Q: What does optB86b-vdW give for TiCoNi2Ge2 (space group P4mm) (on the lattice of TiPdNi2Ge2)?
A: The total magnetic moment per atom is 0.36 μB/atom.

Task: estimate the r²SCAN-L result for BaCu3O4 (space group Cmmm) (+2.25% uniaxial strain along [001], other dimensions held) (remark: doubtful).
Answer: total magnetic moment per atom 0.12 μB/atom